Calculated properties

According to DFT (r2SCAN), Na3Os5Pb2 [P2_1/m, #11] has an enthalpy of formation of 0.00 eV per atom.
According to TASK, CaGeO3 [R-3c, #167] has a calculated band gap of 3.39 eV.
At the DFT (r2SCAN) level, TaF [P4_2/m, #84] shows an enthalpy of formation of -1.83 eV per atom.
At the r2SCAN+rVV10 level, MnAuNbS4 [Cm, #8] shows a magnetic moment of 0.00 μB per atom.
At the DFT (r2SCAN) level, Y3N [P3m1, #156] (remark: the magnetic order is undecided) shows a magnetic moment of 0.00 μB per atom.
At the DFT (r2SCAN) level, Li2CoPt6Ga3 [I4/mmm, #139] shows an enthalpy of formation of -0.67 eV per atom.
According to r2SCAN+rVV10, Bi2O3 [Pnma, #62] has a calculated minimum direct band gap of 3.21 eV. In the lab, Bi2O3 (β, tetragonal, P-421c) shows a band gap of 2.58 eV.
According to r2SCAN+rVV10, AsTeCl [R3m, #160] has a layer exfoliation energy of 24.4 meV/Å^2.
At the r2SCAN+U level, Sc2GaTiO5 [P6_3/mmc, #194] (remark: the magnetic order is undecided) shows a maximum magnetic moment on an individual atom of 0.49 μ_B, a Js of 0.08 T, a spin polarization ratio at the Fermi energy (absolute value) of 70 % and an E(lowest non-FM order) − E(FM) of 0.0 meV per magnetic atom.
At the DFT (r2SCAN) level, SrMo2SnAs6 [P1, #1] shows an atomic volume of 21.5 Å^3/atom.
At the r2SCAN+rVV10 level, ZrV2S5 [P4/mmm, #123] shows a D_calc of 4.25 g/cc, an energy relative to competing phases of 256 meV atom⁻¹, an E_coh per atom of 5.11 eV per atom and a D(EF) of 0.44 per eV per atom.
At the DFT (r2SCAN) level, Ba2ZnSb2(130) surface [Ibam, #72] shows a surface energy per unit area of 0.45 J/m².
According to DFT (r2SCAN), CsAg3F9 [P6/mmm, #191] has an atomic volume of 17.3 Å^3/atom.
At the DFT (r2SCAN) level, Ag2Zn2SiO5 [P6_3, #173] shows a magnetic moment of 0.00 μB per atom.
At the DFT (r2SCAN) level, BaAl2Ge [Pm, #6] shows a magnetic moment of 0.00 μB per atom.
At the DFT (r2SCAN) level, Au3IrOF4 [P-1, #2] shows a maximum magnetic moment on an individual atom of 0.31 μ_B, a Js of 0.01 T and a spin polarization ratio at the Fermi energy (absolute value) of 1 %.